{"compound": "HgHfO₃", "space_group": "R3̄c", "system": "compare: mixture", "method": "LDA against the same mixture", "LDA energy relative to the mixture of competing phases [meV atom⁻¹]": 89}
{"compound": "NdSmO₃", "space_group": "Cmc2₁", "system": "compare: mixture", "method": "LDA against the same mixture", "LDA energy relative to the mixture of competing phases [meV atom⁻¹]": 14}
{"compound": "V4C2N", "space_group": "P4122", "system": "compare: mixture", "method": "LDA against the same mixture", "LDA energy relative to the mixture of competing phases [meV atom⁻¹]": 38}
{"compound": "ordered LaSb₀.₅As₀.₅", "space_group": "R3̄m", "system": "compare: mixture", "method": "LDA against the same mixture", "LDA energy relative to the mixture of competing phases [meV atom⁻¹]": 13}
{"compound": "RbLi4F5", "space_group": "I41/amd", "system": "compare: mixture", "method": "LDA against the same mixture", "LDA energy relative to the mixture of competing phases [meV atom⁻¹]": 47}
{"compound": "SrCuAs", "space_group": "P6₃/mmc", "system": "compare: mixture", "method": "LDA against the same mixture", "LDA energy relative to the mixture of competing phases [meV atom⁻¹]": -95}
{"compound": "KOH·2H₂O", "space_group": "P4mm", "system": "compare: mixture", "method": "LDA against the same mixture", "LDA energy relative to the mixture of competing phases [meV atom⁻¹]": 9}
{"compound": "Hf₃Ni₃Sb₄", "space_group": "I4̄3d", "system": "compare: mixture", "method": "LDA against the same mixture", "LDA energy relative to the mixture of competing phases [meV atom⁻¹]": -2}
{"compound": "Cs₃Zr₂Cl₉", "space_group": "R3̄c", "system": "compare: mixture", "method": "LDA against the same mixture", "LDA energy relative to the mixture of competing phases [meV atom⁻¹]": 7}
{"compound": "U₂Co₅B₄", "space_group": "Fmmm", "system": "compare: mixture", "method": "LDA against the same mixture", "LDA energy relative to the mixture of competing phases [meV atom⁻¹]": 70}
{"compound": "Ba₂InO₂N", "space_group": "Cmc2₁", "system": "compare: mixture", "method": "LDA against the same mixture", "LDA energy relative to the mixture of competing phases [meV atom⁻¹]": 75}
{"compound": "LaNi₂SbO₆", "space_group": "P6₃/m", "system": "compare: mixture", "method": "LDA against the same mixture", "LDA energy relative to the mixture of competing phases [meV atom⁻¹]": 29}